{"formula": "YSc4InN6", "sg": "Pm", "xc": "DFT (LDA)", "remark": "doubtful: it includes the strain energy of another functional's geometry", "mixing energy relative to Sc5InN6 and Y5InN6 in the P2/m structure [meV/atom]": 24.49}
{"formula": "BeCdSeTe", "sg": "Pmm2", "case": "+0.5% biaxial strain in the (100) plane", "xc": "HISS", "calculated energy band gap [eV]": 2.1}
{"formula": "CuSiP2", "sg": "I-42d", "xc": "DFT (LDA)", "remark": "without LO-TO splitting", "highest Γ-point phonon frequency [cm^-1]": 468}
{"formula": "Fe6AlGe", "sg": "P4/mmm", "xc": "DFT (LDA)", "magnetic moment per atom [μ_B/atom]": 1.5}
{"formula": "ScO2", "sg": "P-1", "xc": "MN12-L", "DOS within ~0.2 eV of EF [states/eV per atom]": 0.287}
{"formula": "GeHf2C3", "sg": "P3m1", "xc": "MACE-MPA-0 (machine-learned potential)", "lowest ω_opt(Γ) (< 0 if imaginary) [cm^-1]": 24.81}
{"formula": "Ra3Sr3Se2O4", "sg": "P-1", "case": "on the lattice of Ra3Sr3S2O4", "xc": "hybrid DFT (HSE06)", "calculated direct gap Eg,dir [eV]": 3.082}
{"formula": "CoZnSb", "sg": "F-43m", "xc": "DFT-PBEsol", "lowest ω_opt(Γ) (< 0 if imaginary) [cm^-1]": 157.6, "total EPC strength λ": 0.407, "electron mean free path (EMFP) at room temperature [nm]": 6.738}
{"formula": "theta-MnN", "sg": "I4/mmm", "case": "+0.8% biaxial strain in the (001) plane", "xc": "hybrid DFT (HSE06)", "magnetic moment per atom [μ_B/atom]": 0.0}
{"formula": "Fe3Ga2Al", "sg": "P4/mmm", "xc": "AM05", "DOS within ~0.2 eV of EF [states/eV per atom]": 1.106, "spin polarization ratio near the Fermi energy [%]": -71.68, "max. atomic spin moment ms [μB]": 0.881}
{"formula": "Ga2SSe2", "sg": "Cc", "xc": "PBE0", "calculated energy band gap [eV]": 3.3}
{"formula": "AgCd2AlTe4", "sg": "I-42m", "xc": "PET-MAD-S 1.6+D3(BJ) (machine-learned potential)", "V/N [Å³ per atom]": 32}
{"formula": "Ga3P2As", "sg": "I-4m2", "xc": "hybrid DFT (HSE06)", "calculated energy band gap [eV]": 2.2}
{"formula": "MgCd3S2Se2", "sg": "R3m", "case": "at p = 3 GPa", "xc": "DFT (r2SCAN)", "(V − V0)/V0 [%]": -4.790}
{"formula": "Nd2AuZnSi2", "sg": "P-6m2", "case": "at p = 2 GPa", "xc": "HSE03", "remark": "doubtful: the run may have ended in a false, metastable or unconverged electronic or spin state", "V/N [Å³ per atom]": 22}
{"formula": "ZnVO3", "sg": "Cmcm", "xc": "evGW0@r2SCAN", "calculated energy band gap [eV]": 3.2}
{"formula": "Ca2LuS3", "sg": "P-3m1", "xc": "optB88-vdW", "lowest ω_opt(Γ) (< 0 if imaginary) [cm^-1]": 106.6}
{"formula": "ZnGaAsO", "sg": "Pca21", "xc": "DFT-PBEsol", "E_f [eV atom⁻¹]": -0.8}
{"formula": "Nb3Mo5", "sg": "P-4m2", "xc": "DFT (r2SCAN)", "ρ(300 K) [uOhm cm]": 5}
{"formula": "TiNiGe", "sg": "P-62m", "expt.": "TiNiGe (NiTiSi type, Pnma): density 7.11 g/cm³ (293 K, X-ray density, X-ray diffraction)", "xc": "DFT (r2SCAN)", "theoretical density [g/cm3]": 7.240, "mean NN distance [Å]": 2.459, "cell length a [Å]": 6.207, "cell parameter along the c axis [Å]": 3.696, "average distance between Ni and its 4 nearest neighbours [Å]": 2.392}
{"formula": "Ca2AgAu", "sg": "Amm2", "xc": "DFT-PBEsol", "E_f [eV atom⁻¹]": -0.5}
{"formula": "AlGa3P2Sb2", "sg": "C2", "case": "-3% isotropic strain within the (100) plane", "xc": "DFT-PBEsol", "remark": "doubtful", "average high-frequency dielectric constant": 13.05, "long-wavelength index of refraction (isotropic average)": 3.612}
{"formula": "Mo4S2Se5Te", "sg": "P3m1", "xc": "GFN1-xTB (tight binding)", "remark": "doubtful: it relaxed to a cell whose proportions differ from the given one's by over 8%; without LO-TO splitting", "highest Γ-point phonon frequency [cm^-1]": 312}
{"formula": "ScAl2N3", "sg": "P-6m2", "case": "uniaxial ε_[1-100] = +1.5%, ε⊥ = 0", "xc": "hybrid DFT (HSE06)", "calculated energy band gap [eV]": 3.6}